Computed values

GdSc₄N₅ (space group C2/m) was studied in r²SCAN, where its net magnetization equals 0.70 μ_B/atom.
BaSiAs₂ (space group I-42d) was studied in r2SCAN+rVV10, where its net magnetization equals 0.00 μ_B/atom.
Within r2SCAN+rVV10, Na₂YbCdSb₂ (space group Pmc2₁) is found to have a net magnetization of 0.00 μ_B/atom.
Within r2SCANh, NaBeP (space group P6₃/mmc) is found to have a net magnetization of 0.00 μ_B/atom.
ZnFe2Se4 (space group I-4) was studied in r²SCAN, where its net magnetization equals 0.00 μ_B/atom.
KSrTiOsO₆ (space group Fddd) was studied in HSE, where its net magnetization equals 0.00 μ_B/atom.
Gd₂IrAu₃Ga₄ (space group P4mm) was studied in r²SCAN, where its net magnetization equals 0.00 μ_B/atom.
Within r²SCAN, GdMg₄Cu₂Cd (space group Immm) is found to have a net magnetization of 0.00 μ_B/atom.
Within r²SCAN, KAu₂F₇ (space group C2/c) is found to have a net magnetization of 0.00 μ_B/atom.
CsLiPtSe3 (space group P63/mmc) was studied in vdW-DF-cx, where its net magnetization equals 0.00 μ_B/atom.
Cs₂GeBr₄ (space group I4/mmm) was studied in HSEsol, where its net magnetization equals 0.00 μ_B/atom.
Within r²SCAN, Cs2Pb2(CO3)2(O2) (space group C2/m) is found to have a net magnetization of 0.00 μ_B/atom.
Within r2SCAN+U, KV4O2F5 (space group Pmm2) is found to have a net magnetization of 0.00 μ_B/atom.
Within r2SCAN+U, Mg₃Mn₂VO₆ (space group C2) is found to have a net magnetization of 0.58 μ_B/atom.
K₂PdPo₂ (space group Immm) was studied in r²SCAN, where its net magnetization equals 0.00 μ_B/atom.
Within GGA-PBE, Ni₂Be₃Si (space group P-3m1) is found to have a net magnetization of 0.00 μ_B/atom.